Computed values

formula, space group, case, method, result
Zr2Ti2CN3, R-3m, +0.75% biaxial strain in the (0001) plane, r²SCAN, DOS near E_F (about ±0.2 eV) 0.336 states/eV per atom; energy difference ΔE with respect to the unstrained lattice 1.706 meV per atom; average in-plane stress (tensile positive) 3.578 GPa
NbWS2Se2, "P-6m2, No. 187", -1% equibiaxial strain in (0001), GFN1-xTB (tight binding), DOS near E_F (about ±0.2 eV) 0.849 states/eV per atom; energy difference ΔE with respect to the unstrained lattice 1.861 meV per atom; average in-plane stress (tensile positive) -1.796 GPa
Ag3Pd3Sn2, "Pm, No. 6", same cell size and shape as Ag3Cu3Sn2, revPBE, DOS near E_F (about ±0.2 eV) 0.328 states/eV per atom
Zr3P2S3, P-62m, -1% uniaxial strain along [0001], GGA-PBE, DOS near E_F (about ±0.2 eV) 0.193 states/eV per atom; energy difference ΔE with respect to the unstrained lattice 0.841 meV per atom; stress along the uniaxial loading direction (positive for tension) -1.281 GPa
Ti2SiGe, "Pmmm, No. 47", -, r²SCAN, DOS near E_F (about ±0.2 eV) 0.520 states/eV per atom; mean Fermi speed 4.150 10⁵ m/s
CoNiSi4, "P4/mmm, No. 123", at 1.5 GPa, GGA-PBEsol, DOS near E_F (about ±0.2 eV) 0.182 states/eV per atom
RhCuAl6, "P-6m2, No. 187", at 2.5 GPa, LAK, DOS near E_F (about ±0.2 eV) 0.317 states/eV per atom
WPtTe4, "P2/m, No. 10", -, rVV10, DOS near E_F (about ±0.2 eV) 0.620 states/eV per atom; Voigt–Reuss–Hill shear modulus 21.77 GPa; polycrystalline Young's modulus (Hill) 56.26 GPa; VRH Poisson's ratio 0.292
V4CN3, "P3m1, No. 156", uniaxially strained by -2.25% along [11-20], GGA-PBE, DOS near E_F (about ±0.2 eV) 0.708 states/eV per atom; energy difference ΔE with respect to the unstrained lattice 2.042 meV per atom; stress along the uniaxial loading direction (positive for tension) -2.836 GPa
InSnTe2, "P4/mmm, No. 123", -, TPSS, DOS near E_F (about ±0.2 eV) 0.422 states/eV per atom; mean Fermi speed 5.842 10⁵ m/s
GaAlB2N4, "P3m1, No. 156", at 2 GPa, GGA-PBEsol, DOS near E_F (about ±0.2 eV) 0.172 states/eV per atom
WAsBr, "P-6m2, No. 187", -, PBE+D3(BJ), DOS near E_F (about ±0.2 eV) 0.748 states/eV per atom